First-principles data

Task: estimate the PET-OMat-S (machine-learned potential) result for NiCoRu6Si4 (Pm, No. 6).
Answer: frequency of the lowest Γ-point optical mode (negative values denote imaginary frequencies) 118.7 cm^-1

Q: What does SCAN give for HgZnS2 (Cm) (-1.5% uniaxial strain along [010])?
A: The hole effective mass (harmonic mean over directions) is 0.286 mₑ.

Q: What does DFT (PBE) give for NbTaLiAgO6 (R3, No. 146) (uniaxially strained by -2% along [0001])?
A: The mean transverse strain ε_trans is 0.543 %.

Q: What does MACE-MPA-0 (machine-learned potential) give for ordered In0.5Sc0.5N (P3m1, No. 156)?
A: The atomic volume is 12.3 Å^3/atom.

As measured, unstrained ZrO2 (tetragonal, P42/nmc) has a band gap of 5.8 eV.
Task: estimate the HSE06@PBE result for ZrO2 (P42/nmc) (-2.25% uniaxial strain along [110]).
Answer: theoretical band gap 6.07 eV

Task: estimate the revPBE+D3(BJ) result for GeSi3C3Sn (P3m1).
Answer: average DOS within approximately ±0.2 eV of the Fermi level 0.170 states/eV per atom

Q: What does DFT (PBE) give for ordered TiGa0.5Al0.5 (P4/mmm, No. 123) (remark: without LO-TO splitting)?
A: The maximum zone-center phonon frequency (no LO-TO splitting) is 297 cm^-1.

Q: What does PET-OMAD-S (machine-learned potential) give for AlIn5N6 (Cm, No. 8)?
A: The atomic volume is 14.6 Å^3/atom.

Q: What does r²SCAN+D3(BJ) give for ordered WSe1.5Te0.5 (P3m1, No. 156)?
A: The theoretical minimum direct band gap is 1.162 eV.

Q: What does DFT (PBE) give for Cr2CN (P-6m2, No. 187) (+2.4% equibiaxial strain in (10-10))?
A: The theoretical band gap is 0.00 eV.

Experiment gives HF (Cmc21) a density of 1.663 g/cm³ (solid, solid state).
Task: estimate the rev-vdW-DF2 result for HF (Cmc21, No. 36).
Answer: theoretical density 1.860 g/cm³

Q: What does DFT (PBEsol) give for PbSiGe6 (Amm2, No. 38) (uniaxially strained by -0.8% along [010])?
A: The theoretical band gap is 0.00 eV.